Calculations on TiP2O7 (P21/c) with r²SCAN yield an electron density of states mass of 3.7 m_e, an effective density of conduction states at 300 K of 1.8e+20 per cm³, a distance to the next conduction band of 0.00 eV, a hole mass of 12 m_e, a hole density of states mass of 11 m_e and an effective density of valence states at 300 K of 9.3e+20 per cm³.
Calculations on MnCuCsSe3 (P21/m, monoclinic) with r2SCAN+rVV10 yield a plasma frequency of 1.53 eV, a rms Fermi velocity of 2.07 ×10⁵ m/s, a resistivity times mean free path of 52.0 ×10⁻¹⁶ Ω m², a lowest plasma frequency of 0.52 eV, a highest plasma frequency of 2.11 eV and a resistivity times mean free path along best axis of 29.0 ×10⁻¹⁶ Ω m².